Task: estimate the r²SCAN result for Ta3Au4 (I4/mmm).
Answer: mean interband ε″ (800–2500 nm) 36

Task: estimate the r²SCAN result for CuLaRh (Imma).
Answer: mean interband ε″ (800–2500 nm) 41

Q: What does r²SCAN give for AuSi₃Y₂ (Fmmm)?
A: The mean interband ε″ (800–2500 nm) is 22.

Task: estimate the r²SCAN result for Pd5GaBi (P4/mmm).
Answer: mean interband ε″ (800–2500 nm) 52

Task: estimate the r²SCAN result for Al₉Ni₃Y₂ (Cmcm).
Answer: mean interband ε″ (800–2500 nm) 29

Task: estimate the r²SCAN result for GeNi₂Sc₂ (Immm).
Answer: mean interband ε″ (800–2500 nm) 28

Task: estimate the r²SCAN result for In₃Ir₂Y₂ (C2/m).
Answer: mean interband ε″ (800–2500 nm) 30

Task: estimate the r²SCAN result for MgRuGe2 (Cmcm).
Answer: mean interband ε″ (800–2500 nm) 28

Q: What does r²SCAN give for Pd₈Sb (I4/mmm)?
A: The mean interband ε″ (800–2500 nm) is 53.

Q: What does r²SCAN give for RhRuY₂ (P4/mmm)?
A: The mean interband ε″ (800–2500 nm) is 27.

Task: estimate the r²SCAN result for Al₂BaCa₂Ga₂ (R3̄m).
Answer: mean interband ε″ (800–2500 nm) 8.3

Q: What does r²SCAN give for rhodarsenide (AsRh₂)?
A: The mean interband ε″ (800–2500 nm) is 36.

Q: What does r²SCAN give for BiCSc₂Y (P4/mmm)?
A: The mean interband ε″ (800–2500 nm) is 18.

Task: estimate the r²SCAN result for Rh2Al8Si (C2/m).
Answer: mean interband ε″ (800–2500 nm) 30

Task: estimate the r²SCAN result for Pt₂S₄Sb (I4₁/a).
Answer: mean interband ε″ (800–2500 nm) 7.7

Q: What does r2SCAN+rVV10 give for Au₄GeSb₃Sr₂ (P4̄m2)?
A: The mean interband ε″ (800–2500 nm) is 24.